DFT results

According to r2SCAN+D3(BJ), a sheet of Mg2VI6 (space group C2/m) (2 layers) has an electron affinity of 3.13 eV.

At the MACE-MPA-0 (machine-learned potential) level, BaCa2Mg2Sn2 (10-11) (space group R-3m) (8.7 Å thick film) shows a γ_surf of 0.61 J m-2.

At the PET-MAD-S 1.6 (machine-learned potential) level, Y3ScC2Se2 (11-20) (space group P3m1) (5.5 Å thick film) shows a γ_surf of 1.52 J m-2.

At the vdW-DF-cx level, In2Ga7BN10 (space group P1) (remark: doubtful: it includes the strain energy of another functional's geometry) shows a formation energy referenced to the Cm phases of InGa4N5 and InB4N5 of 44.63 meV/atom.

At the PBEsol level, KCdAs (space group P4/nmm) shows a cell volume per atom of 26.8 Å³ per atom.

According to r2SCAN, MgAgCu2 (100) (space group I4/mmm) (5.8 Å thick film) (remark: doubtful: the k-mesh, or the interpolation on it, may be too coarse) has a work function Φ of 4.09 eV.

At the r2SCAN level, a Se-for-Te substitution (site 7 of 7) in MgHg6Te7 (space group Cm) (1 out of 21) shows a unit-cell parameter a of 8.016 Å, a unit-cell edge length b of 4.628 Å, a length of lattice vector c of 26.53 Å, an average of the 4 shortest interatomic distances from the doping site of 2.716 Å and a lattice volume change on a per-atom basis of -0.847 %.

According to r2SCAN, ZrW2MoN2 (space group P4mm) has a unit-cell parameter a of 3.034 Å and a length of lattice vector c of 8.413 Å.